DFT results

PbMnSBr₂ in Cmcm, #63, wavelength: 193 by HSE06 → refractive index n at 193 nm from the HSE06 band structure 2.05, HSE06 birefringence at 193 nm 0.235
Cu2BeGe2Si3As8 in P-4, wavelength: 193 by HSE06 → refractive index n at 193 nm from the HSE06 band structure 1.76, HSE06 birefringence at 193 nm 0.050
Nb₃O₇F in Pmmn, #59, wavelength: 193 by HSE06 → refractive index n at 193 nm from the HSE06 band structure 2.68, HSE06 birefringence at 193 nm 0.496
Mg₃CdS₄ in Pm-3m, #221, wavelength: 193 by HSE06 → refractive index n at 193 nm from the HSE06 band structure 3.14, HSE06 birefringence at 193 nm 0.000